Formula; Symmetry; Theory; Heat of formation [eV per atom]
YAu4Zn; C2/m; r²SCAN; -0.52
Ag₂NiCr₂S₆; C2/m; r²SCAN; -0.59
MgCrB4; Immm; r²SCAN; -0.26
Mn₄PuS₈; R3̄m; r²SCAN; -1.08
KAuI₄ (potassium tetraiodoaurate); P2₁/c; r2SCAN+rVV10; -0.62
KAgAuBr₆; P1; r2SCAN+rVV10; -0.58
Rb₃Nd₂AcSe₆; C2/m; r2SCAN+rVV10; -2.04
FeGa₂Se₄; P4̄2m; r²SCAN; -0.62
ZrTi2Pd4As4; Pm; r²SCAN; -0.81
Ca4Cu2Ga3; C2/m; r²SCAN; -0.31
Na₅RhO₄; C2/m; r²SCAN; -1.33
Au5Zn2Al3; P-1; r²SCAN; -0.27
ScZrIrZn; F4̄3m; r²SCAN; -0.70
Ni14IrSn; Amm2; r²SCAN; 0.04
Rb₃Hg₂Br₅Cl₂; I4/mmm; r2SCAN+rVV10; -1.34
Tl₂SeI₂Br₄; I4/m; r2SCAN+rVV10; -0.47
RhInGa; P6̄2m; r²SCAN; -0.44
TaMo2Te2Se4; P3m1; r2SCAN+rVV10; -0.56
Cr₂NiRh; P4/mmm; r²SCAN; -0.07
Sr₃USc₂As₆; C2/m; r2SCAN+rVV10; -1.35
Rh₂Bi₃; R3̄c; r²SCAN; -0.14
Nb₆Mn₅Ru; Immm; r²SCAN; -0.03
BaSn2O3; C2/c; r²SCAN; -1.97
Pd₇Pt₂Bi₂; Imm2; r²SCAN; -0.16